Calculated properties

r²SCAN run on Zr3RuO (space group Cmcm), dilute Rh solute (remark: it replaces Ru; with a chemical potential of -1.31 eV for the replaced atom) finished: solution enthalpy referenced to the pure solute element = -1.86 eV
r²SCAN run on CaPdSi (space group P2_1/c), dilute B-on-Si substitution (remark: with a chemical potential of -0.62 eV for the replaced atom) finished: solution enthalpy referenced to the pure solute element = 0.92 eV
r²SCAN run on fcc silver, Ba in dilute solid solution (remark: it replaces Ag) finished: solution enthalpy referenced to the pure solute element = 1.02 eV, dissolution enthalpy under solute-saturated conditions = 2.07 eV, relaxation volume ΔV_rel = 25.9 Å³ per solute atom, maximum binding energy between the solute and a neighbouring vacancy = 0.81 eV
r²SCAN run on γ′-Cu3Al, P in dilute solid solution (remark: it replaces Al; with a chemical potential of -0.69 eV for the replaced atom) finished: solution enthalpy referenced to the pure solute element = 0.33 eV
r²SCAN run on Sr2AuN (space group Cmcm), dilute Al solute (remark: it replaces Sr; with a chemical potential of -0.72 eV for the replaced atom) finished: solution enthalpy referenced to the pure solute element = -2.06 eV
r²SCAN run on Ta4AlC3 MAX phase, Ga in dilute solid solution (remark: it replaces Al; with a chemical potential of -0.16 eV for the replaced atom) finished: solution enthalpy referenced to the pure solute element = -0.12 eV
r²SCAN run on MnPt (space group P4/mmm), dilute V solute (remark: it replaces Mn; with a chemical potential of -1.23 eV for the replaced atom) finished: solution enthalpy referenced to the pure solute element = -0.92 eV
r²SCAN run on bcc niobium, Ta in dilute solid solution (remark: it replaces Nb) finished: solution enthalpy referenced to the pure solute element = -0.01 eV, dissolution enthalpy under solute-saturated conditions = 0.01 eV, relaxation volume ΔV_rel = 0.0 Å³ per solute atom, maximum binding energy between the solute and a neighbouring vacancy = 0.01 eV
r²SCAN run on TaAs (tantalum arsenide) (space group I4_1md), Sr in dilute solid solution (remark: it replaces Ta; with a chemical potential of -0.93 eV for the replaced atom) finished: solution enthalpy referenced to the pure solute element = 1.79 eV
r²SCAN run on CrB-type manganese monoboride, Cu in dilute solid solution (remark: it replaces Mn; with a chemical potential of -0.82 eV for the replaced atom) finished: solution enthalpy referenced to the pure solute element = 1.01 eV
r²SCAN run on marcasite-type cobalt diselenide, dilute N-on-Se substitution (remark: with a chemical potential of -0.32 eV for the replaced atom) finished: solution enthalpy referenced to the pure solute element = 2.66 eV
r²SCAN run on L21 Co2MnGa, Nb in dilute solid solution (remark: it replaces Mn; with a chemical potential of -0.34 eV for the replaced atom) finished: solution enthalpy referenced to the pure solute element = -0.90 eV
r²SCAN run on hexagonal Laves phase TaCr2, Bi in dilute solid solution (remark: it replaces Cr; with a chemical potential of 0.0 eV for the replaced atom) finished: solution enthalpy referenced to the pure solute element = 2.18 eV
r²SCAN run on TaNiB2 (space group Pnma), dilute Au solute (remark: it replaces Ni; with a chemical potential of -0.46 eV for the replaced atom) finished: solution enthalpy referenced to the pure solute element = 2.56 eV
r²SCAN run on PdIn (space group Pm-3m), Sb in dilute solid solution (remark: it replaces In; with a chemical potential of -0.49 eV for the replaced atom) finished: solution enthalpy referenced to the pure solute element = 0.41 eV
r²SCAN run on Chevrel-phase SrMo6S8, Cu in dilute solid solution (remark: it replaces Sr; with a chemical potential of -4.06 eV for the replaced atom) finished: solution enthalpy referenced to the pure solute element = 1.16 eV
r²SCAN run on β-tungsten monoboride (space group Cmcm), Rh in dilute solid solution (remark: it replaces W; with a chemical potential of -0.35 eV for the replaced atom) finished: solution enthalpy referenced to the pure solute element = 0.26 eV
r²SCAN run on C54 titanium digermanide, Fe in dilute solid solution (remark: it replaces Ge; with a chemical potential of 0.0 eV for the replaced atom) finished: solution enthalpy referenced to the pure solute element = 1.03 eV
r²SCAN run on Ti3B4 (space group Immm), Ge in dilute solid solution (remark: it replaces B; with a chemical potential of -1.59 eV for the replaced atom) finished: solution enthalpy referenced to the pure solute element = 0.56 eV
r²SCAN run on V2GaC (space group P6_3/mmc), Au in dilute solid solution (remark: it replaces Ga; with a chemical potential of -0.66 eV for the replaced atom) finished: solution enthalpy referenced to the pure solute element = -0.04 eV
r2SCAN+rVV10 run on rocksalt tin telluride (space group Fm-3m), Ta in dilute solid solution (remark: it replaces Sn; with a chemical potential of -0.49 eV for the replaced atom) finished: solution enthalpy referenced to the pure solute element = 1.64 eV
r2SCAN+rVV10 run on 1T-HfTe2 (space group P-3m1), dilute Cu solute (remark: it replaces Hf; with a chemical potential of -2.89 eV for the replaced atom) finished: solution enthalpy referenced to the pure solute element = 1.16 eV
r²SCAN run on B20 iron germanide (space group P2_13), Ni in dilute solid solution (remark: it replaces Fe; with a chemical potential of -0.1 eV for the replaced atom) finished: solution enthalpy referenced to the pure solute element = -0.48 eV
r²SCAN run on NbP (space group I41md), dilute Ca solute (remark: it replaces Nb; with a chemical potential of -2.11 eV for the replaced atom) finished: solution enthalpy referenced to the pure solute element = 0.50 eV